DFT results

With r2SCAN, we obtain for a Ga atom (with a share of the trapped electrons; neighbours O at 1.82, 1.88 and 1.94 Å; nearest metal Ga at 2.48 Å; 1.45 Å from the defect) at an O vacancy (charge 0; the missing O was bonded to 3 Ga; nearest metals Ga at 1.5 Å, Ga at 1.5 Å, Ga at 3.4 Å, Ga at 3.7 Å and Ga at 3.7 Å) in amorphous In-Ga oxide (In:Ga = 1:5) (remark: a learned potential made the glass; includes a lasting rearrangement of the glass) a s-electron gain inside the atomic sphere vs. the same atom with no defect of 0.05.
Calculations on a Ga atom (with a share of the trapped electrons; neighbours O at 1.88, 1.94, 1.96 and 2.03 Å; nearest metal Ga at 2.57 Å; 4.29 Å from the defect) at interstitial H (charge -1; as a hydroxyl; nearest metals Ga at 2.4 Å, In at 2.4 Å, Ga at 2.5 Å, Zn at 2.6 Å and Ga at 2.7 Å) in amorphous In-Ga-Zn oxide (In:Ga:Zn = 1:4:1) with r2SCAN (remark: a learned potential made the glass; metals trap two of the electrons, and in HSE06 such forms are almost never as stable as charge +1) yield a s-electron gain inside the atomic sphere vs. the same atom with no defect of 0.05.
With r2SCAN, we obtain for a Ga atom (with a share of the trapped electrons; neighbours O at 1.86, 1.89 and 1.92 Å; nearest metal In at 2.62 Å; 2.09 Å from the defect) at an O vacancy holding one H (charge -1; as H on metal; the missing O was bonded to 2 In, 1 Ga and 1 Zn; nearest metals Ga at 2.1 Å, In at 2.1 Å, Zn at 2.5 Å, In at 2.5 Å and In at 3.6 Å) in amorphous multicomponent oxide with In, Ga and Zn cations in a mole ratio of 3:2:1 (remark: a learned potential made the glass; metals trap two of the electrons, and in HSE06 such forms are almost never as stable as charge +1; includes a lasting rearrangement of the glass) a s-electron gain inside the atomic sphere vs. the same atom with no defect of 0.08.
With r2SCAN, we obtain for an In atom (with a share of the trapped electrons; neighbours O at 2.05, 2.23, 2.28, 2.41 and 2.53 Å; nearest metal In at 2.75 Å; 2.81 Å from the defect) at an O vacancy holding one H (charge -1; as H on metal; the missing O was bonded to 4 In; nearest metals In at 2.0 Å, In at 2.4 Å, Zn at 2.6 Å, In at 2.8 Å and In at 2.8 Å) in amorphous multicomponent oxide with In, Ga and Zn cations in a mole ratio of 10:1:1 (remark: a learned potential made the glass; it may ionize in a larger cell; metals trap two of the electrons, and in HSE06 such forms are almost never as stable as charge +1; includes a lasting rearrangement of the glass) a s-electron gain inside the atomic sphere vs. the same atom with no defect of 0.13.
With r2SCAN, we obtain for an In atom (with a share of the trapped electrons; neighbours O at 2.13, 2.14, 2.17 and 2.19 Å; nearest metal In at 2.72 Å; 1.77 Å from the defect) at an O vacancy (charge 0; the missing O was bonded to 3 In; nearest metals In at 1.8 Å, In at 2.0 Å, In at 2.5 Å, Zn at 3.4 Å and Ga at 3.5 Å) in amorphous multicomponent oxide with In, Ga and Zn cations in a mole ratio of 2:3:1 (remark: a learned potential made the glass) a s-electron gain inside the atomic sphere vs. the same atom with no defect of 0.09.
Calculations on a Zn atom (with a share of the trapped electrons; neighbours O at 2.01 and 2.05 Å; nearest metal Zn at 2.43 Å; 2.66 Å from the defect) at interstitial H (charge -1; as a hydroxyl; nearest metals Ga at 2.5 Å, Zn at 2.6 Å, Ga at 2.7 Å, Zn at 2.7 Å and Zn at 2.7 Å) in amorphous gallium zinc oxide with an atomic Ga:Zn ratio of 1:2 with r2SCAN (remark: a learned potential made the glass; metals trap two of the electrons, and in HSE06 such forms are almost never as stable as charge +1) yield a s-electron gain inside the atomic sphere vs. the same atom with no defect of 0.16.
Calculations on an In atom (with a share of the trapped electrons; neighbours O at 2.05, 2.17, 2.19 and 2.40 Å; nearest metal In at 2.94 Å; 1.55 Å from the defect) at an O vacancy (charge 0; the missing O was bonded to 2 In and 1 Zn; nearest metals In at 1.5 Å, In at 1.9 Å, Zn at 2.1 Å, Zn at 3.6 Å and In at 3.6 Å) in amorphous indium zinc oxide with an atomic In:Zn ratio of 2:1 with r2SCAN (remark: a learned potential made the glass; includes a lasting rearrangement of the glass) yield a s-electron gain inside the atomic sphere vs. the same atom with no defect of 0.09.
With r2SCAN, we obtain for a Ga atom (with a share of the trapped electrons; neighbours O at 1.86, 1.87, 2.03 and 2.28 Å; nearest metal Ga at 2.40 Å; 3.0 Å from the defect) at interstitial H (charge -1; as a hydroxyl; nearest metals Ga at 2.3 Å, Ga at 2.3 Å, Ga at 2.4 Å, Ga at 2.5 Å and Ga at 2.9 Å) in am-Ga2O3 (remark: a learned potential made the glass; metals trap two of the electrons; includes a lasting rearrangement of the glass) a s-electron gain inside the atomic sphere vs. the same atom with no defect of 0.10.
Calculations on a Ga atom (with a share of the trapped electrons; neighbours O at 1.87, 1.89 and 1.95 Å; nearest metal Ga at 2.43 Å; 1.6 Å from the defect) at an O vacancy holding one H (charge -1; as H on metal; the missing O was bonded to 3 Ga and 1 Zn; nearest metals Ga at 1.6 Å, Ga at 1.7 Å, Ga at 2.3 Å, Zn at 2.6 Å and Ga at 3.4 Å) in amorphous gallium zinc oxide with an atomic Ga:Zn ratio of 5:1 with r2SCAN (remark: a learned potential made the glass; metals trap two of the electrons) yield a s-electron gain inside the atomic sphere vs. the same atom with no defect of 0.07.
Calculations on a Ga atom (with a share of the trapped electrons; neighbours O at 1.90, 1.96, 2.02 and 2.07 Å; nearest metal In at 2.71 Å; 4.5 Å from the defect) at interstitial H (charge -1; as a hydroxyl; nearest metals Ga at 2.3 Å, Ga at 2.4 Å, In at 2.6 Å, In at 2.8 Å and Ga at 3.0 Å) in amorphous indium gallium oxide with an atomic In:Ga ratio of 2:1 with r2SCAN (remark: a learned potential made the glass; it may ionize in a larger cell; metals trap two of the electrons, and in HSE06 such forms are almost never as stable as charge +1; includes a lasting rearrangement of the glass) yield a s-electron gain inside the atomic sphere vs. the same atom with no defect of 0.07.
Calculations on an In atom (with a share of the trapped electrons; neighbours O at 2.09, 2.23, 2.31 and 2.42 Å; nearest metal Zn at 2.79 Å; 1.69 Å from the defect) at an O vacancy with one H 2.7 Å away (charge -1; as H on metal; the missing O was bonded to 2 In and 1 Zn; the metals nearest to the vacant site are Zn at 1.7 Å, In at 1.7 Å, In at 2.3 Å, Zn at 3.2 Å and In at 3.3 Å) in amorphous InGaZnO4 with a low mass density of 5.53 g cm⁻³ with r2SCAN (remark: a learned potential made the glass; metals trap two of the electrons, and in HSE06 such forms are almost never as stable as charge +1) yield a s-electron gain inside the atomic sphere vs. the same atom with no defect of 0.16.
With r2SCAN, we obtain for an In atom (with a share of the trapped electrons; neighbours O at 2.10, 2.19, 2.21, 2.34 and 2.50 Å; nearest metal In at 2.74 Å; 2.72 Å from the defect) at interstitial H (charge -1; as a hydroxyl; nearest metals In at 2.6 Å, In at 2.7 Å, In at 2.7 Å, In at 3.0 Å and In at 3.1 Å) in amorphous multicomponent oxide with In, Ga and Zn cations in a mole ratio of 4:1:1 (remark: a learned potential made the glass; it may ionize in a larger cell; metals trap two of the electrons, and in HSE06 such forms are almost never as stable as charge +1) a s-electron gain inside the atomic sphere vs. the same atom with no defect of 0.08.
Calculations on an In atom (with a share of the trapped electrons; neighbours O at 2.18, 2.22, 2.24 and 2.26 Å; nearest metal In at 2.94 Å; 1.61 Å from the defect) at an O vacancy (charge 0; the missing O was bonded to 3 In; nearest metals In at 1.6 Å, In at 1.8 Å, In at 2.3 Å, Ga at 3.6 Å and In at 3.8 Å) in amorphous indium gallium oxide with an atomic In:Ga ratio of 3:1 with r2SCAN (remark: a learned potential made the glass) yield a s-electron gain inside the atomic sphere vs. the same atom with no defect of 0.14.
Calculations on an In atom (with a share of the trapped electrons; neighbours O at 2.04, 2.07, 2.09 and 2.12 Å; nearest metal In at 3.14 Å; 5.09 Å from the defect) at interstitial H (charge -1; as a hydroxyl; nearest metals In at 2.5 Å, In at 2.7 Å, In at 2.9 Å, In at 2.9 Å and In at 3.1 Å) in am-In2O3 with r2SCAN (remark: a learned potential made the glass; the structure isn't a minimum in HSE06; it may ionize in a larger cell; metals trap two of the electrons, and in HSE06 such forms are almost never as stable as charge +1) yield a s-electron gain inside the atomic sphere vs. the same atom with no defect of 0.04.
With r2SCAN, we obtain for a Zn atom (with a share of the trapped electrons; neighbours O at 2.01, 2.04 and 2.04 Å; nearest metal Zn at 2.45 Å; 1.74 Å from the defect) at an O vacancy holding one H (charge -1; as H on metal; the missing O was bonded to 4 Zn; nearest metals Zn at 1.7 Å, Zn at 1.7 Å, Zn at 1.9 Å, Zn at 2.3 Å and Zn at 3.2 Å) in amorphous indium zinc oxide with an atomic In:Zn ratio of 1:2 (remark: a learned potential made the glass; it may ionize in a larger cell; metals trap two of the electrons, and in HSE06 such forms are almost never as stable as charge +1) a s-electron gain inside the atomic sphere vs. the same atom with no defect of 0.08.
Calculations on a Ga atom (with a share of the trapped electrons; neighbours O at 1.91, 1.92 and 1.94 Å; nearest metal Ga at 2.51 Å; 1.6 Å from the defect) at an O vacancy (charge 0; the missing O was bonded to 2 Ga and 1 Zn; nearest metals Ga at 1.5 Å, Ga at 1.6 Å, Zn at 3.3 Å, Ga at 3.3 Å and Ga at 3.5 Å) in amorphous gallium zinc oxide with an atomic Ga:Zn ratio of 2:1 with r2SCAN (remark: a learned potential made the glass) yield a s-electron gain inside the atomic sphere vs. the same atom with no defect of 0.11.